DFT results

compound & space group & system & theory & remark & result \\
\hline
amorphous InGaZnO4 (cooled at 270 K/ps) & - & O atom (of a hydroxyl; neighbours Ga at 1.87 Å (which has 4 O), Zn at 2.09 Å (5 O), Ga at 2.29 Å (5 O); H at 0.980 Å; 0.98 Å from the defect) at interstitial H (charge -1; as a hydroxyl; nearest metals Ga at 2.3 Å, Ga at 2.3 Å, Zn at 2.4 Å, Zn at 2.5 Å and In at 3.2 Å) & HSE06 ΔSCF on r²SCAN geometries & a learned potential made the glass; metals trap two of the electrons, and in HSE06 such forms are almost never as stable as charge +1; includes a lasting rearrangement of the glass; without the cell's charged background, about 0.2 eV higher per unit of positive charge & O 1s binding energy relative to the average for oxygen in the defect-free film 1.65 eV \\
SiO$_{2}$ layer on the (001) surface of silicon & - & O atom (bonded to 2 Si at 1.62 to 1.66 Å with an angle of 156°; 2.5 Å from the defect's centre; 0.3 Å into the amorphous SiO2 from the interface) at an O vacancy (charge 0; 0.5 Å into the amorphous SiO2 from the interface) in a stack & HSE06 ΔSCF & atoms' shifts narrowly missed their lab check; one small model of the interface & XPS binding-energy shift of O 1s from the same atom's defect-free value -0.23 eV \\
amorphous Al$_{2}$O$_{3}$ capped with amorphous HfO$_{2}$ & - & O atom (bonded to 1 Al at 1.88 Å and 2 Hf at 2.05 to 2.16 Å; 2.8 Å from the defect's centre; 1.7 Å into the amorphous HfO2 from the interface) at an O vacancy (charge +2; 3.1 Å into the amorphous HfO2 from the interface) in a stack & r²SCAN ΔSCF on HSE06 geometries & atoms' shifts narrowly missed their lab check; one small model of the interface & ΔBE(O 1s) vs. the interior mean of defect-free amorphous HfO$_{2}$ 1.32 eV \\
surface-hydroxylated m-HfO$_{2}$($\bar{1}$11) (2.3 OH_t and 2.3 OH_br per nm²) & - & O atom (bonded to 2 H, and to Hf of the surface; donating an H bond to O) of intact adsorbed H2O, coverage 0.76 × 10¹⁴ cm⁻² & r²SCAN ΔSCF on r²SCAN+rVV10 geometries & not checked against measurements & O 1s BE shift from O with 2 bonded H neighbors in H$_{2}$O vapor -1.45 eV; O 1s BE shift, initial-state part (reference: O bonded to 2 H in gas-phase H$_{2}$O) 0.95 eV; final-state term of ΔBE(O 1s) vs. gas-phase H$_{2}$O (reference O bonded to 2 H) -2.40 eV \\
orthorhombic HfO2(100) on amorphous SiO2 & - & O atom (bonded to 2 Hf at 1.93 to 1.95 Å with an angle of 118°; 0.4 Å into the orthorhombic HfO2 from the interface) in a stack & HSE06 ΔSCF & atoms' shifts narrowly missed their lab check; one small model of the interface & O 1s photoelectron peak shift in binding energy, zeroed at the mean line within the orthorhombic HfO$_{2}$ film -0.76 eV \\
amorphous gallium zinc oxide with an atomic Ga:Zn ratio of 1:2 & - & O atom (neighbours Zn at 1.94 Å (which has 4 O), Zn at 2.03 Å (4 O), Ga at 2.08 Å (5 O), Zn at 2.17 Å (4 O); 3.08 Å from the defect) at an O vacancy holding one H (charge +1; as H on metal; the missing O was bonded to 2 Ga and 2 Zn; nearest metals Ga at 1.7 Å, Zn at 2.5 Å, Zn at 2.7 Å, Zn at 3.4 Å and Ga at 3.6 Å) & HSE06 ΔSCF on r²SCAN geometries & not checked against measurements; a learned potential made the glass; includes a lasting rearrangement of the glass; without the cell's charged background, about 0.2 eV higher per unit of positive charge & O 1s binding energy relative to the average for oxygen in the defect-free film 0.04 eV \\
amorphous In2O3 & - & O atom (neighbours In at 2.14 Å (which has 5 O), In at 2.16 Å (5 O), In at 2.18 Å (6 O), In at 2.24 Å (5 O)), defect-free, quenched sample 1 & HSE06 ΔSCF on r²SCAN geometries & not checked against measurements; a learned potential made the glass & O 1s binding energy relative to the average for oxygen in the defect-free film 0.35 eV \\
m-HfO$_{2}$(010) with TiN(001) top and bottom electrodes and 7.5 additional O atoms per nm² & - & O atom (bonded to 4 Hf at 2.06 to 2.81 Å; 4.6 Å into the monoclinic HfO2(010) from the electrode's outer plane) in a stack & PBEsol ΔSCF on r²SCAN geometries & atoms' shifts narrowly missed their lab check; one small model of the interface; the shift's zero is unsure by a few tenths of an eV & ΔBE(O 1s) vs. the mean in monoclinic HfO$_{2}$(010) at 3–5.5 Å from the metal -0.03 eV; initial-state (IS) core-level shift ΔE$_{IS}$ of O 1s, with the mean binding energy 3 to 5.5 Å away from the metal in monoclinic HfO$_{2}$(010) taken as zero -0.01 eV; screening-induced part of the O 1s BE shift (total minus initial-state) relative to the mean line 3 to 5.5 Å from the metal in monoclinic HfO$_{2}$(010) -0.02 eV \\
Si(100)-(2×1) with every dimer capped by one OH and one H, the OH groups aligned on one side of the row & - & O atom (in C5H8O2; bonded to C, and to Si of the surface; accepting an H bond from O) of reacted acetylacetone (enol) (inserted into a surface Si-Si bond), coverage 0.85 × 10¹⁴ cm⁻² & r²SCAN ΔSCF on r²SCAN+rVV10 geometries & not checked against measurements; other products may be lower & O 1s binding energy shift relative to O bonded to C in gas-phase acetylacetone -0.86 eV; initial-state part of the O 1s shift (relative to O bonded to C in gaseous Hacac) 0.94 eV; final-state (screening) part of the O 1s shift (relative to O bonded to C in gaseous Hacac) -1.80 eV \\
alpha-quartz GeO$_{2}$ & #152 & F dopant on an O site ($\mathrm{F_{O}}$), charge +1, atom: O with 2 Ge at 1.72 to 1.78 Å, 2.8 Å from the defect & PBEsol ΔSCF on r²SCAN geometries & such values missed their lab check & O 1s binding energy shift with respect to the pristine bulk 1.09 eV \\
amorphous In-Ga-Zn oxide (In:Ga:Zn = 1:2:1) & - & O atom (neighbours Ga at 1.91 Å (which has 5 O), Ga at 1.94 Å (4 O), Zn at 2.04 Å (4 O), In at 2.14 Å (6 O)), defect-free, quenched sample 4 & LAK ΔSCF on r²SCAN geometries & not checked against measurements; a learned potential made the glass & O 1s binding energy relative to the average for oxygen in the defect-free film 0.73 eV \\
amorphous indium zinc oxide with an atomic In:Zn ratio of 1:2 & - & O atom (neighbours Zn at 2.09 Å (which has 4 O), In at 2.10 Å (5 O), In at 2.12 Å (6 O), Zn at 2.16 Å (4 O); 2.45 Å from the defect) at an O vacancy holding one H (charge -1; as H on metal; the missing O was bonded to 1 In and 2 Zn; nearest metals Zn at 1.8 Å, Zn at 2.0 Å, In at 2.2 Å, In at 3.2 Å and Zn at 3.3 Å) & HSE06 ΔSCF on r²SCAN geometries & not checked against measurements; a learned potential made the glass; it may ionize in a larger cell; metals trap two of the electrons, and in HSE06 such forms are almost never as stable as charge +1; without the cell's charged background, about 0.2 eV higher per unit of positive charge & O 1s binding energy relative to the average for oxygen in the defect-free film 0.31 eV \\
HfZrO$_{4}$ & #7 & H-vacancy pair ($\mathrm{H_{i}}$–$\mathrm{V_{Hf}}$), polar orthorhombic phase, Hf and Zr in alternate (001) planes, charge -3, atom: O with 2 Zr at 2.04 to 2.16 Å and 1 Hf at 2.07 Å, 2.4 Å from the defect & HSE06 ΔSCF on r²SCAN geometries & such values missed their lab check & O 1s core-level shift relative to the same site in the perfect crystal -1.21 eV; O 1s BE shift referenced to the mean over O sites in the pristine host -0.97 eV \\
amorphous InGaZnO_x (In/Ga/Zn molar ratio 5/1/3) & - & O atom (neighbours Ga at 1.86 Å (which has 4 O), In at 2.08 Å (5 O), In at 2.15 Å (6 O); 2.49 Å from the defect) at interstitial H (charge -1; as H on metal; nearest metals In at 1.8 Å, Ga at 2.0 Å, Ga at 2.6 Å, Zn at 2.8 Å and In at 3.4 Å) & HSE06 ΔSCF on r²SCAN geometries & not checked against measurements; a learned potential made the glass; usually not the lowest form at this charge; without the cell's charged background, about 0.2 eV higher per unit of positive charge & O 1s binding energy relative to the average for oxygen in the defect-free film -0.40 eV \\
amorphous In-Ga oxide (In:Ga = 1:2) & - & O atom (of a hydroxyl; neighbours In at 2.13 Å (which has 6 O), In at 2.17 Å (6 O); H at 0.980 Å; 0.98 Å from the defect) at interstitial H (charge +1; as a hydroxyl; nearest metals Ga at 2.4 Å, In at 2.5 Å, Ga at 2.6 Å, In at 2.7 Å and Ga at 2.8 Å) & HSE06 ΔSCF on r²SCAN geometries & a learned potential made the glass; without the cell's charged background, about 0.2 eV higher per unit of positive charge & O 1s binding energy relative to the average for oxygen in the defect-free film 0.61 eV \\
amorphous InGaZnO_x (In/Ga/Zn molar ratio 3/2/1) & - & O atom (of a hydroxyl; neighbours Ga at 1.92 Å (which has 5 O), In at 2.26 Å (6 O), In at 2.54 Å (6 O); H at 1.028 Å; 1.03 Å from the defect) at interstitial H (charge -1; as a hydroxyl; nearest metals Ga at 2.3 Å, Zn at 2.5 Å, Ga at 2.6 Å, In at 2.8 Å and In at 2.8 Å) & HSE06 ΔSCF on r²SCAN geometries & a learned potential made the glass; metals trap two of the electrons, and in HSE06 such forms are almost never as stable as charge +1; includes a lasting rearrangement of the glass; without the cell's charged background, about 0.2 eV higher per unit of positive charge & O 1s binding energy relative to the average for oxygen in the defect-free film 1.29 eV \\
amorphous In-Ga oxide (In:Ga = 3:1) & - & O atom (neighbours Ga at 1.83 Å (which has 4 O), In at 2.09 Å (5 O), In at 2.15 Å (5 O); 3.02 Å from the defect) at an O vacancy (charge 0; the missing O was bonded to 3 In and 1 Ga; nearest metals Ga at 1.5 Å, In at 1.8 Å, In at 2.4 Å, In at 3.3 Å and Ga at 3.3 Å) & LAK ΔSCF on r²SCAN geometries & not checked against measurements; a learned potential made the glass & O 1s binding energy relative to the average for oxygen in the defect-free film -0.26 eV \\
amorphous InGaZnO_x (In/Ga/Zn molar ratio 1/3/6) & - & O atom (neighbours Ga at 1.84 Å (which has 4 O), Ga at 1.87 Å (4 O), Zn at 2.01 Å (5 O)), melt-quench model no. 1, without defects & LAK ΔSCF on r²SCAN geometries & not checked against measurements; a learned potential made the glass & O 1s binding energy relative to the average for oxygen in the defect-free film 0.27 eV \\
bare α-Al2O3(0001) & - & O atom (in C2F3O2; bonded to C; accepting an H bond from O) of reacted CF3COOH (split into C2F3O2 (on Al) and H (on O)), coverage 0.73 per nm² & PBEsol ΔSCF on r²SCAN+rVV10 geometries & not checked against measurements; other products may be lower; less sure, as electrons probably drifted into a level that the hole pulls down & O 1s core-level shift (CLS) from the line of O bound to C in gas-phase CF$_{3}$COOH -2.07 eV \\
anatase (TiO$_{2}$) & - & vacancy-F pair ($\mathrm{V_{Ti}}$–$\mathrm{F_{O}}$), charge -3, atom: O with 2 Ti at 1.80 to 1.84 Å, 2.0 Å from the defect & PBEsol ΔSCF on r²SCAN geometries & such values missed their lab check & O 1s binding energy shift with respect to the pristine bulk -0.41 eV \\
Al$_{2}$O$_{3}$ (amorphous) between the (0001) faces of two ruthenium electrodes & - & O atom (bonded to 1 Al at 1.75 Å and 3 Ru at 2.07 to 2.23 Å; 1.5 Å outside the electrode's outer plane) in a stack & LAK ΔSCF on r²SCAN geometries & atoms' shifts narrowly missed their lab check; one small model of the interface; the stack has a lower, rebuilt form; the shift's zero is unsure by a few tenths of an eV & oxygen 1s binding energy minus its average over the amorphous Al$_{2}$O$_{3}$ region 3 to 5.5 Å away from the metal -1.03 eV \\
Mo(110)-(2×1) with 0.5 ML of O in threefold hollow sites & - & O atom (bonded to C, and to 2 Mo of the surface) of intact adsorbed EtCOOH, coverage 0.89 × 10¹⁴ cm⁻² & PBEsol ΔSCF on r²SCAN+rVV10 geometries & not checked against measurements & core-level O 1s binding-energy shift (relative to O bonded to C in gaseous EtCOOH, after adding the adsorbate-free surface's work function) -0.03 eV \\
α-cristobalite SiO2(101) with 4.9 F per nm² & - & O atom (bonded to O and Si of the surface) of adsorbed atomic O, coverage 0.61 per nm² & HSE06 ΔSCF on r²SCAN+rVV10 geometries & not checked against measurements; a bond of the surface opens; less sure, as electrons probably drifted into a level that the hole pulls down & O 1s BE shift from O with 2 bonded H neighbors in H$_{2}$O vapor 0.41 eV \\
amorphous In-Ga-Zn oxide (In:Ga:Zn = 1:1:2) & - & random atom, defect-free & r²SCAN ΔSCF & not checked against measurements; a learned potential made the glass & mean shift in O 1s core-electron binding energy (ΔCEBE) across 48 sites, measured from the oxygen average in the defect-free film -0.04 eV; shift in O 1s core-electron binding energy (ΔCEBE) from the O average of the film without defects, minimum of 48 sites -0.95 eV; O 1s core-level binding energy shift relative to the O average in the defect-free film (maximum over 48 sites) 1.47 eV; dispersion (1 s.d.) of oxygen 1s core-level shifts among 48 sites 0.43 eV; average O 1s BE shift for the 4 sites with 2 Ga and 1 Zn nearest neighbors (vs. the O mean in the defect-free film) 0.31 eV; average O 1s BE shift for the 4 sites with 1 Ga and 2 Zn nearest neighbors (vs. the O mean in the defect-free film) -0.18 eV \\
amorphous InGaZnO_x (In/Ga/Zn molar ratio 3/1/2) & - & O atom (neighbours Ga at 1.83 Å (which has 4 O), Zn at 1.98 Å (4 O), In at 2.16 Å (5 O), In at 2.57 Å (5 O); 3.87 Å from the defect) at an O vacancy (charge +2; the missing O was bonded to 3 In and 1 Zn; nearest metals Zn at 1.9 Å, In at 2.3 Å, In at 2.4 Å, In at 2.6 Å and In at 3.4 Å) & r²SCAN ΔSCF & not checked against measurements; a learned potential made the glass; includes a lasting rearrangement of the glass; without the cell's charged background, about 0.2 eV higher per unit of positive charge & O 1s binding energy relative to the average for oxygen in the defect-free film 0.44 eV \\
amorphous InGaZnO_x (In/Ga/Zn molar ratio 2/2/1) & - & O atom (of a hydroxyl; neighbours Ga at 2.07 Å (which has 5 O), In at 2.27 Å (5 O), In at 2.35 Å (6 O); H at 0.969 Å; 0.97 Å from the defect) at interstitial H (charge -1; as a hydroxyl; nearest metals Ga at 2.4 Å, In at 2.6 Å, In at 2.7 Å, In at 3.2 Å and In at 3.2 Å) & r²SCAN ΔSCF & a learned potential made the glass; metals trap two of the electrons, and in HSE06 such forms are almost never as stable as charge +1; includes a lasting rearrangement of the glass; without the cell's charged background, about 0.2 eV higher per unit of positive charge & O 1s binding energy relative to the average for oxygen in the defect-free film 0.89 eV \\
amorphous In-Ga-Zn oxide (In:Ga:Zn = 2:1:1) & - & O atom (neighbours Zn at 1.89 Å (which has 3 O), Zn at 1.99 Å (4 O), In at 2.16 Å (4 O), In at 2.28 Å (6 O); 2.69 Å from the defect) at an O vacancy (charge 0; the missing O was bonded to 2 In and 2 Zn; nearest metals Zn at 1.6 Å, In at 1.9 Å, In at 2.2 Å, Zn at 2.4 Å and In at 3.5 Å) & LAK ΔSCF on r²SCAN geometries & not checked against measurements; a learned potential made the glass & O 1s binding energy relative to the average for oxygen in the defect-free film 0.46 eV \\
HfO2/SiO2 on Si(001) (model 2) & - & O atom (bonded to 2 Si at 1.63 to 1.67 Å with an angle of 130°; 3.3 Å from the defect's centre; 1.1 Å into the amorphous SiO2 from the Si/SiO2 interface at the channel's lower face) at a Si dangling bond (backed by three Si) (charge 0; spin moment 1 μB; 0.6 Å into the Si from the Si/SiO2 interface at the channel's lower face) in a stack & HSE06 ΔSCF & atoms' shifts narrowly missed their lab check; one small model of the interface; the mean of any spin-split line & XPS binding-energy shift of O 1s from the same atom's defect-free value -0.01 eV \\
amorphous InGaZnO_x (In/Ga/Zn molar ratio 4/1/1) & - & O atom (neighbours Ga at 1.79 Å (which has 4 O), Zn at 1.90 Å (4 O), In at 2.06 Å (6 O)), melt-quench model no. 1, without defects & r²SCAN ΔSCF & not checked against measurements; a learned potential made the glass & O 1s binding energy relative to the average for oxygen in the defect-free film 0.45 eV \\
amorphous Ga-Zn oxide (Ga:Zn = 2:1) & - & hydroxyl's O at interstitial H (charge +1) & r²SCAN ΔSCF & a learned potential made the glass; without the cell's charged background, about 0.2 eV higher per unit of positive charge; some sites include a lasting rearrangement of the glass & mean shift in O 1s core-electron binding energy (ΔCEBE) across 6 sites, measured from the oxygen average in the defect-free film 1.28 eV; shift in O 1s core-electron binding energy (ΔCEBE) from the O average of the film without defects, minimum of 6 sites 0.92 eV; O 1s core-level binding energy shift relative to the O average in the defect-free film (maximum over 6 sites) 1.76 eV \\
clean (010)-oriented NiSi surface (Pnma convention, b shorter than a and c) & - & O atom (bonded to C, and to Si of the surface) of intact adsorbed acetone, coverage 0.89 × 10¹⁴ cm⁻² & r²SCAN ΔSCF on r²SCAN+rVV10 geometries & not checked against measurements; the thin slab distorts; the surface is metastable, as it has a lower form & core-level O 1s binding-energy shift (relative to O bonded to C in gaseous acetone, after adding the adsorbate-free surface's work function) -2.15 eV; initial-state part of the O 1s shift (relative to O bonded to C in gaseous acetone, after adding the adsorbate-free surface's work function) 1.01 eV; final-state (screening) part of the O 1s shift (relative to O bonded to C in gaseous acetone, after adding the adsorbate-free surface's work function) -3.16 eV \\
amorphous InGaZnO$_{4}$ capped with amorphous HfO$_{2}$ & - & O atom (bonded to 1 Ga at 1.86 Å and 2 Hf at 2.02 to 2.13 Å; 0.7 Å into the amorphous HfO2 from the interface) in a stack & r²SCAN ΔSCF on HSE06 geometries & atoms' shifts narrowly missed their lab check; one small model of the interface; the band offset between the layers probably has the wrong sign & ΔBE(O 1s) vs. the amorphous InGaZnO$_{4}$ interior mean 0.33 eV \\